Calculated properties

Ra₂N₂I (#15) | r2SCAN+rVV10 | shortest N–N distance: 1.30 angstrom | shortest Ra–N bond length: 2.64 angstrom | shortest Ra–I bond length: 3.67 angstrom
MnFeRhSi (F-43m) | r2SCAN | shortest Fe–Si bond length: 2.51 angstrom | shortest Mn–Fe bond length: 2.51 angstrom | shortest Rh–Si bond length: 2.51 angstrom
Be₂Ir₂CoFeSi₂ (#115) | r2SCAN | shortest Fe–Be bond length: 2.39 angstrom | shortest Fe–Si bond length: 2.39 angstrom | shortest Ir–Be bond length: 2.39 angstrom | shortest Ir–Si bond length: 2.39 angstrom | shortest Co–Si bond length: 2.42 angstrom
Cu₃SrSi (#129) | r2SCAN | shortest Cu–Si bond length: 2.38 angstrom | shortest Sr–Cu bond length: 3.16 angstrom
SrKP (#62) | r2SCAN+rVV10 | shortest Sr–P bond length: 3.06 angstrom | shortest K–P bond length: 3.28 angstrom
Ba5Zn2Sn (I4/mcm) | r2SCAN | shortest Zn–Zn distance: 2.54 angstrom | shortest Ba–Zn bond length: 3.59 angstrom | shortest Ba–Sn bond length: 3.70 angstrom
Ga₂Ca₅Sb₆ (#55) | r2SCAN+rVV10 | shortest Ga–Sb bond length: 2.68 angstrom | shortest Ca–Sb bond length: 3.14 angstrom
NiCo₂W (#123) | r2SCAN | shortest Co–Ni bond length: 2.52 angstrom | shortest W–Co bond length: 2.52 angstrom
Mn4As6S3 (R3m) | r2SCAN | shortest Mn–S bond length: 2.30 angstrom | shortest As–As distance: 2.40 angstrom | shortest Mn–As bond length: 2.45 angstrom
ZrY₃As₄ (#65) | r2SCAN | shortest Zr–As bond length: 2.79 angstrom | shortest Y–As bond length: 2.86 angstrom
cesium tetramolybdate (#2) | r2SCAN | shortest Mo–O bond length: 1.69 angstrom | shortest Cs–O bond length: 3.01 angstrom
La6Ge2SiTe3 (C2/m) | r2SCAN+rVV10 | shortest La–Ge bond length: 3.08 angstrom | shortest La–Si bond length: 3.08 angstrom | shortest La–Te bond length: 3.31 angstrom
Co2PdPt3 (P-3m1) | r2SCAN | shortest Co–Pt bond length: 2.60 angstrom | shortest Co–Pd bond length: 2.64 angstrom
double perovskite HoBa₂SbO₆ | r2SCAN | shortest Sb–O bond length: 1.99 angstrom | shortest Ho–O bond length: 2.21 angstrom | shortest Ba–O bond length: 2.98 angstrom
SnRbAs (#156) | r2SCAN+rVV10 | shortest Sn–As bond length: 2.73 angstrom | shortest Rb–As bond length: 3.39 angstrom
TiRb₂TeSeS (#12) | r2SCAN+rVV10 | shortest Ti–S bond length: 2.19 angstrom | shortest Ti–Se bond length: 2.46 angstrom | shortest Ti–Te bond length: 2.56 angstrom | shortest Rb–S bond length: 3.28 angstrom
RhAuBi4 (P4/mmm) | r2SCAN+rVV10 | shortest Rh–Bi bond length: 2.90 angstrom | shortest Au–Bi bond length: 3.01 angstrom
Ru₆YP₄ (#187) | r2SCAN | shortest Ru–P bond length: 2.33 angstrom | shortest Y–P bond length: 2.93 angstrom
K3ZnF6 (P21/c) | r2SCAN | shortest Zn–F bond length: 1.87 angstrom | shortest K–F bond length: 2.53 angstrom
LaCaN₄ (#5) | r2SCAN | shortest N–N distance: 1.26 angstrom | shortest Ca–N bond length: 2.31 angstrom | shortest La–N bond length: 2.38 angstrom
Co₂ScP₂ (#164) | r2SCAN | shortest Co–P bond length: 2.17 angstrom | shortest Sc–P bond length: 2.68 angstrom
Ca2BiF2 (I4/mmm) | r2SCAN | shortest Ca–F bond length: 2.32 angstrom | shortest Ca–Bi bond length: 3.45 angstrom
Pb4HgBr8 (C2/m) | r2SCAN+rVV10 | shortest Pb–Br bond length: 2.94 angstrom | shortest Hg–Br bond length: 3.52 angstrom
Mn2CrVTe6 (R3) | r2SCAN+rVV10 | shortest Cr–Te bond length: 2.73 angstrom | shortest Mn–Te bond length: 2.74 angstrom | shortest V–Te bond length: 2.75 angstrom
PtBaP₂O₇ (#62) | r2SCAN | shortest P–O bond length: 1.48 angstrom | shortest Pt–O bond length: 2.03 angstrom | shortest Ba–O bond length: 2.61 angstrom
YNi2Sn2 (P4/nmm) | r2SCAN | shortest Ni–Sn bond length: 2.46 angstrom | shortest Y–Ni bond length: 3.23 angstrom
BiAgPt₄ (#216) | r2SCAN | shortest Pt–Pt distance: 2.67 angstrom | shortest Pt–Ag bond length: 3.14 angstrom | shortest Pt–Bi bond length: 3.14 angstrom
Sn₆PtSr₂ (#164) | r2SCAN | shortest Pt–Sn bond length: 2.76 angstrom | shortest Sr–Sn bond length: 3.45 angstrom
PdNiGe₂ (#11) | r2SCAN | shortest Ni–Ge bond length: 2.33 angstrom | shortest Pd–Ge bond length: 2.50 angstrom
V3Rh2Pt (P4/mmm) | r2SCAN | shortest V–Rh bond length: 2.64 angstrom | shortest Pt–Pt distance: 2.72 angstrom
C₁₈H₂₄N₁₀O₁₂Zn (#2) | r2SCAN+rVV10 | shortest C–C distance: 1.38 angstrom | shortest Zn–O bond length: 2.04 angstrom
Sn₂Ir₃Hf₂ (#160) | r2SCAN | shortest Hf–Ir bond length: 2.72 angstrom | shortest Ir–Sn bond length: 2.72 angstrom